We ran r²SCAN on an O atom (bonded to 2 In and 2 Zn; 3.95 Å from the defect) at an O vacancy (charge +2; the missing O was bonded to 5 Zn; nearest metals Zn at 2.0 Å, Zn at 2.1 Å, Zn at 2.1 Å, Zn at 2.5 Å and Zn at 2.5 Å) in amorphous ternary oxide containing indium and zinc in a mole ratio of 1 to 2 (remark: not checked against measurements; a learned potential made the glass; includes a lasting rearrangement of the glass; without the cell's charged background, about 0.2 eV higher per unit of positive charge; with the core hole its sign may differ) and found that its initial-state O 1s binding-energy shift (relative to its element's mean in the defect-free film) is 0.09 eV and its initial-state O 1s binding-energy shift (relative to the same atom without the defect) is -0.15 eV.
We ran HSE06 ΔSCF on r2SCAN geometries on the vacancy–Be complex (VAs–BeGa) in cubic GaAs (charge 0, atom: As with 1 Be at 2.21 Å and 3 Ga at 2.45 to 2.46 Å, 2.2 Å from the defect) (remark: such values missed their lab check; one k-point can split like atoms by about 0.3 eV) and found that its core-level As 3d binding-energy shift (relative to the perfect crystal) is -0.17 eV.
We ran r2SCAN+rVV10//rev-vdW-DF2 on the reaction NH3* + O* → NH2* + OH* on Rh(100) (remark: the same calculation in rev-vdW-DF2 missed its lab check; the barrier may be too low, as DFT didn't follow the whole path) and found that its activation barrier from the separately adsorbed reactants is 0.55 eV.
When the reaction Ru(PhEt)* + O* → Ru* + cyclo[C(CH2CH3)CH(O)CHCHCHCH]* on Ru(10-11) (PhEt: ethylbenzene) is calculated with harmonic transition-state theory on rev-vdW-DF2 (remark: this method missed its lab check on barriers; the saddle is only one stage's, and another may be higher; DFT didn't follow the whole path), the log10 of the forward rate constant in s⁻¹ (200 °C, per site at unit coverages) is -12.6, the log10 of the forward rate constant in s⁻¹ (300 °C, per site at unit coverages) is -8.3, the log10 of the forward rate constant in s⁻¹ (400 °C, per site at unit coverages) is -5.2 and the log10 of the backward rate constant in s⁻¹ (300 °C, per site at unit coverages) is -0.6.
We ran LAK on r2SCAN geometries on Ge-doped AlAs (F-43m, 6.25% of As sites substituted, 1.4×10²¹ cm⁻³) (periodic dopants in charge state q = 0, undoped lattice parameters from r2SCAN, w/o SOC) (remark: not checked against measurements) and found that its shift of the valence band edge on doping (aligned at the host's cores) is 0.302 eV, its spectral weight kept by the valence band edge is 81 %, its share of the valence band edge on Ge is 19 %, its shift of the conduction band edge on doping (aligned at the host's cores) is 0.081 eV, its spectral weight kept by the conduction band edge is 99 % and its share of the conduction band edge on Ge is 2.2 %.
When an O atom (bonded to 4 Zn; 3.46 Å from the defect) at an O vacancy holding one H (charge -1; as H on metal; the missing O was bonded to 2 In and 1 Zn; nearest metals In at 1.8 Å, In at 1.9 Å, Zn at 2.2 Å, Ga at 3.3 Å and Zn at 3.5 Å) in amorphous InGaZnO4 quenched at 3 K/ps is calculated with r²SCAN (remark: not checked against measurements; a learned potential made the glass; it may ionize in a larger cell; metals trap two of the electrons, and in HSE06 such forms are almost never as stable as charge +1; without the cell's charged background, about 0.2 eV higher per unit of positive charge; with the core hole its sign may differ), the initial-state O 1s binding-energy shift (relative to its element's mean in the defect-free film) is -0.22 eV and the initial-state O 1s binding-energy shift (relative to the same atom without the defect) is 0.15 eV.
When SiH2Cl2 + CH3SH → SiH2ClSCH3 + HCl (gas-phase protonolysis) is calculated with ωB97X-D3(BJ), the Si-Cl distance (reacting bond in the first reactant) is 2.04 Å, the Si-Cl Mayer bond order (reacting bond in the first reactant) is 1.18, the Hirshfeld charge on the Si in the first reactant is 0.35 e, the H-S distance (reacting bond in the second reactant) is 1.34 Å and the H-S Mayer bond order (reacting bond in the second reactant) is 0.98.
When the etch step *TiCl2 + *O + HF(g) + H2O(g) → *TiCl2-F + *O-H + H2O(g), where F is shared with Ti (HF splitting its H-F bond over TiCl2 and O, with H2O as the proton's relay) on rutile TiO2(110) slab chlorinated to 2.6 terminal Cl and 2.6 bridging Cl per square nanometer (initial-state bond distances from one Ti at the site: 1.83, 1.84, 1.96 and 2.01 Å to O, 2.47 and 2.50 Å to Cl, surface cell of 1.15 nm²) is calculated with rev-vdW-DF2//r2SCAN+rVV10 (remark: not checked against measurements; a barrierless path may exist; a higher saddle may lie on the way; includes the strain of a crowded layer; sensitive to the slab's thickness; the barrier may be largely the molecule's release from another site; the saddle covers only a later part of the step), the activation barrier (from the adsorbed state) is 0.89 eV and the transition-state energy (relative to the separated reactants) is -1.04 eV.